Sr4RhTaO8 (Cmmm, No. 65) / DFT (r2SCAN) / shortest Ta–O distance 1.94 Å / shortest Rh–O distance 2.00 Å / shortest Sr–O distance 2.39 Å